Calculated properties

Q: What does r2SCAN+rVV10 give for H₂O adsorbed on fluorinated bixbyite Y₂O₃(111) with 9.3 F per nm² (adsorbed as the whole molecule, 0.52 per square nanometre) (remark: one of several forms of this termination)?
A: The shortest bond from adsorbate O to surface Y is 2.46 Å, the shortest hydrogen bond donated by the adsorbate's O-H group, H···F distance is 1.70 Å and the largest change in oxygen-hydrogen bond length on adsorption is 0.020 Å.